Simulation summary

When the band of the O-H stretch of OH bonded to Hf (one mode per cell) at the reacting site before the step O-H* + MoOCl4 → O-MoOCl3* + HCl on hydroxylated (-111) face of monoclinic-phase HfO2 with singly coordinated OH at 2.3 nm⁻² and bridging OH at 2.3 nm⁻² (simulation cell of 1.3 nm²) is calculated with rev-vdW-DF2 (remark: such values missed their lab check in r2SCAN+rVV10; other bonds also changed, which the equation doesn't show), the harmonic frequency is 3684 cm⁻¹.
We ran transition-state theory on r2SCAN+rVV10 on Au single adatom on graphene, 3% biaxial stretch (remark: this method missed its lab check on barriers; only a scale, as the barrier is under 3 kT) and found that its rate constant k_hop(25 °C) per path, easiest direction is 1.7e+11 s⁻¹, its rate constant k_hop(100 °C) per path, easiest direction is 2.2e+11 s⁻¹, its rate constant k_hop(250 °C) per path, easiest direction is 3e+11 s⁻¹ and its rate constant k_hop(400 °C) per path, easiest direction is 3.5e+11 s⁻¹.
When WCl5* → WCl4* + Cl* on I-precovered, Si-terminated tetragonal WSi2(112) (5.6 I/nm²) (A = 1.24 nm²) is calculated with rev-vdW-DF2 (remark: this method missed its lab check on clean surfaces' barriers; the layer has a lower arrangement that the search missed; the surface itself rearranges; the layer rearranges into a higher form than its reference, and a lower one may exist; may include a further rebuilding of the surface; it binds differently on the clean surface), the change in transition-state energy from the clean surface, with both energies relative to the gas is 2.50 eV.
When a P–vacancy defect pair (P_Si–V_O) in hafnon (HfSiO4) (charge -3, atom: Hf with 7 O at 2.15 to 2.44 Å and 1 P at 2.42 Å, 2.4 Å from the defect) is calculated with PBEsol ΔSCF on r2SCAN geometries (remark: such values missed their lab check, which had only other elements; the frozen core may make Hf's shifts 10 to 20% too large; less sure, as charge may have moved towards the hole), the EB(Hf 4f) − EB(Hf 4f, perfect crystal) is -2.16 eV.
We ran harmonic transition-state theory on optB88-vdW//rev-vdW-DF2 on the reaction Rh(acac)(cod)* + O* → Rh(cyclo[CH2CH2CHCHCH2CHCHCH])(acac)* + OH* on Rh(211) precovered with 7.9 O per nm² (1.78 nm² cell, acac: acetylacetonate, cod: 1,5-cyclooctadiene) (remark: the same calculation in rev-vdW-DF2 missed its lab check on clean surfaces' barriers; the surface itself rearranges; the layer rearranges into a higher form than its reference, and a lower one may exist; may be too fast, as any rise to the separated fragments isn't counted) and found that its log10 of the forward rate constant in s⁻¹ at 200 °C, per site at unit coverages is -5.8, its log10 of the forward rate constant in s⁻¹ at 300 °C, per site at unit coverages is -2.5 and its log10 of the forward rate constant in s⁻¹ at 400 °C, per site at unit coverages is -0.1.
When Ge on Ga's site in luzonite Ga3AlAs4 [P-43m] (an ordered alloy) is calculated with DD-RSH-CAM (remark: this method missed its lab check), the highest stable defect charge state is 1 e.
We ran RPBE//r2SCAN+rVV10 on the reaction O-Al(OMe)2* + H2O → O-Al(OH)(OMe)* + MeOH (co-reactant's ligand exchange; following O-H* + Al(OMe)3 → O-Al(OMe)2* + MeOH; the grafted Al is bonded to one O and one OH of the surface) on hydroxylated α-cristobalite SiO2(101) (single silanols, 4.9 OH/nm²) (simulation cell of area 1.63 nm²) (remark: not checked against measurements) and found that its reactant adsorption energy (negative if bound) is -0.58 eV, its reaction energy after byproduct desorption, relative to the separated reactants is 0.70 eV, its reaction energy at the best site found, after byproduct desorption and relative to the separated reactants is -0.08 eV, its reaction energy ΔEr before product desorption, referenced to the separated reactants is -0.46 eV and its ΔE for desorption of the volatile product is 1.16 eV.
When the band of the bend of OH bonded to two Zr (the lower in wavenumber of 2 such; one mode per cell) at the reacting site before the step O-H* + O-HfCl3* → (O)2HfCl2* + HCl (earlier: HfCl4 binds at O-H and loses Cl as HCl) on (-111) facet of monoclinic ZrO2 hydroxylated to 4.5 bridging OH sites per nm² (simulation cell of 1.3 nm²) is calculated with r2SCAN+rVV10 (remark: such values missed their lab check in r2SCAN+rVV10), the harmonic frequency is 713 cm⁻¹ and the harmonic frequency with H replaced by D is 523 cm⁻¹.
When an O vacancy with added N near the interface of amorphous Al2O3 on bixbyite In2O3(001) (7.3 Å into the bixbyite In2O3 from interface 1) is calculated with r2SCAN meta-GGA (remark: one site in one model; a metastable level in HSE06; the defect moves or rebonds away from this site; includes a wider rearrangement of the stack; an unsure charge correction; the same calculation in HSE06 missed its lab check), the +4/+3 transition level above the VBM of bixbyite In2O3 is 0.78 eV.
When the etch step (*Si)(*SiH)2Si(CH3) + HF(g) → (*Si)(*SiH)SiF(CH3) + *SiH2 (HF breaking the Si-Si chain bond) on Si(110) surface with each topmost Si atom bonded to one H atom (in-plane cell area of 1.25 nm²) is calculated with HSE06-D3(BJ)//r2SCAN+rVV10 (remark: its k-points omit Γ, so the gap may be too wide), the theoretical initial thin-slab band gap including surface states is 2.51 eV, the vacuum-aligned HOMO level of the starting slab is -5.43 eV, the E_LUMO (slab, before reaction, vs. vacuum) is -2.92 eV, the theoretical HOMO–LUMO gap of the thin slab at the transition state, including surface states is 2.47 eV and the theoretical gap between the highest occupied and lowest unoccupied levels of the thin slab with adsorbed products, including surface states is 2.47 eV.
We ran r2SCAN on r2SCAN+rVV10 geometries on a C atom (in C6H14N; bonded to 3 H and C; one of 4 alike) of the adsorbed product of the step SiH3(NiPr2) → SiH3* + NiPr2* on p(2×1)-O/W(110) (0.5 ML, threefold hollow) (surface coverage 0.88 nm⁻²) (remark: the product may have lower forms) and found that its ground-state q_Bader(C) is 0.01 e, its Bader charge on C in the core-hole state, including the charge of the hole is -1.10 e, its gain in QTAIM electron population of the adsorbate due to the core hole (exaggerates the charge transfer) is 0.45 and its spread of the C 1s initial-state shifts across like atoms (highest minus lowest) is 0.11 eV.
When one Mg adatom on H/Ge(100)-(2×1) with H–Ge–Ge–H dimers is calculated with HSE06//r2SCAN+rVV10 (remark: the same calculation in r2SCAN+rVV10 missed its lab check on barriers), the activation energy for adatom hopping along the easiest direction is 0.094 eV and the Ed (hopping, second easiest direction) is 0.117 eV.
When polar o-ZrO2 with 12.5% of the cations replaced by Ga and 3.12% of the O sites left vacant as compensation ((111) epitaxial film, 0% biaxial strain, alloy modeled by one Zr28Ga4O62 SQS) is calculated with HSE06 on r2SCAN+rVV10 geometries (remark: not checked against measurements; the polar phase is strongly distorted), the theoretical band gap (counting any defect levels) is 5.4 eV.
We ran ωB97X-D3(BJ) on the transition state of the gas-phase protolysis WOCl4 + HN(CH3)2 → WO(N(CH3)2)Cl3 + HCl (singlet path) and found that its absolute frequency of the imaginary mode is 654 cm⁻¹ and its net Hirshfeld charge on the first reactant moiety is -0.12 e.
When the reaction Hf(cyclo[C(CH2)CHCHCHCH])* → Hf* + cyclo[C(CH2)CHCHCHCH]* on Si-terminated HfSi(210) (axes b < c < a) is calculated with harmonic transition-state theory on optB88-vdW//rev-vdW-DF2 (remark: the same calculation in rev-vdW-DF2 missed its lab check on barriers), the 200 °C forward rate constant, log10(k/s⁻¹) is -15.4, the 300 °C forward rate constant, log10(k/s⁻¹) is -10.4, the 400 °C forward rate constant, log10(k/s⁻¹) is -6.9 and the log10 kb (s⁻¹ per site, unit coverages) at 300 °C is 5.2.
We ran harmonic transition-state theory on rev-vdW-DF2 on the elementary step MoOCl4* → MoOCl3* + Cl* on B-covered Mo(321) with 16.2 preadsorbed B atoms per nm² (A = 1.11 nm²) (remark: this method missed its lab check on clean surfaces' barriers; the search may have missed a lower arrangement of the layer; may be too fast, as any rise to the separated fragments isn't counted) and found that its log10 of the reaction probability per incident gas molecule at 300 °C is 0.0.
When a Ga atom (bonded to 5 O; 3.19 Å from the defect) at an O vacancy holding one H (charge -1; as H on metal; the missing O was bonded to 1 In, 1 Ga and 1 Zn; nearest metals Zn at 2.2 Å, Ga at 2.2 Å, In at 2.5 Å, Ga at 2.8 Å and Zn at 3.1 Å) in amorphous phase of In-Ga-Zn-O with 1:4:1 cation stoichiometry is calculated with LAK on r2SCAN geometries (remark: such values missed their lab check; a learned potential made the glass; it may ionize in a larger cell; metals trap two of the electrons, and in HSE06 such forms are almost never as stable as charge +1), the C_Q(⁷¹Ga) is 23.4 MHz.
When the recoil ejection of AlCl from the surface of Cl/Al(111) at a coverage of 3.6 atoms/nm² (kick along the outward normal to the group fragment of 1 Al and 1 Cl as a whole with ligands that it shared with its neighbours, which has 8 Al-Al and 1 Cl-Al bonds to the surface and whose Al lies 3.55 Å below the highest atom, 0.83 nm² cell at 0 K, one trajectory after a recoil of 4.001 eV) is calculated with r2SCAN molecular dynamics, the force pulling the fragment of 1 Al and 1 Cl back (at 159.52 fs) is 0.29 eV/Å, the force pulling the fragment of 1 Al and 1 Cl back (at 198.48 fs) is 0.22 eV/Å, the force pulling the fragment of 1 Al and 1 Cl back (at 245.23 fs) is -0.06 eV/Å and the force pulling the fragment of 1 Al and 1 Cl back (at 288.08 fs) is -0.07 eV/Å.
When an ordered monolayer of the carboxylic acid C7HF5O2 (R-COOH → RCOO* + H*, R = pentafluorophenyl, H* on a surface anion) on adsorbate-free GaN(10-10) (2-molecule cell, 2.43 molecules/nm²) is calculated with optB88-vdW on rev-vdW-DF2 geometries (remark: not checked against measurements), the grafting energy per molecule from the vapour onto the ungrafted surface (favourable when negative) is -4.07 eV.
When S at the O site near the interface of a-HfO2 on ML WS2 (layer: amorphous HfO2, distance from interface 1: 3.0 Å, bonded atoms: 3 Hf) is calculated with r2SCAN+rVV10 (remark: one site in one model; includes a wider rearrangement of the stack; not converged with the cell's size; the same calculation in HSE06 missed its lab check), the defect effective U parameter centered on charge state +3 is -1.47 eV, the defect effective U parameter centered on charge state +2 is 1.55 eV and the defect effective U parameter centered on charge state +1 is -1.83 eV.
We ran harmonic transition-state theory on r2SCAN+rVV10//rev-vdW-DF2 on the reaction CH3CH2OH* → CH3CH2O* + H* on Ru(0001) precovered with 1.3 DMBD per nm² (1.59 nm² cell, dmbd: 2,3-dimethylbutadiene) (remark: the same calculation in rev-vdW-DF2 missed its lab check on clean surfaces' barriers) and found that its 200 °C forward rate constant, log10(k/s⁻¹) is 7.3, its 300 °C forward rate constant, log10(k/s⁻¹) is 8.3, its 400 °C forward rate constant, log10(k/s⁻¹) is 9.0 and its log10 kb (s⁻¹ per site, unit coverages) at 300 °C is 1.4.
When an O atom (bonded to 2 In and 2 Ga at 1.84 to 2.26 Å) in amorphous phase of In-Ga-Zn-O with 3:2:1 cation stoichiometry (pristine, quenched model 3) is calculated with r2SCAN with semicore states (remark: such values missed their lab check; a learned potential made the glass), the ¹⁷O NMR quadrupolar coupling parameter C_Q is -2.13 MHz.
When the gas-phase reaction Pt(CH3)2(COD) + GeH4 → PtH(CH3)(COD) + GeH3CH3 (cod: 1,5-cyclooctadiene) is calculated with ωB97M-V//ωB97X-D3(BJ), the Eckart tunneling correction factor for the highest transition state at 100 °C is 1.1, the Eckart tunneling correction factor for the highest transition state at 200 °C is 1, the Eckart tunneling correction factor for the highest transition state at 300 °C is 1 and the Eckart tunneling correction factor for the highest transition state at 400 °C is 1.
When V_O–2H complex near the interface of a-Al2O3 on a-SiO2 (1.2 angstroms inside the Al2O3 (amorphous) from interface 1) is calculated with r2SCAN meta-GGA (remark: one site in one model; the defect moves or rebonds away from this site; a nearby site is lower; a lower state of another sort isn't counted; not checked against measurements), the Eb (positive = bound) vs. 2 isolated interstitial H atoms 2.1 Å into a-Al2O3, EF at the CBM of a-Al2O3 is -0.63 eV.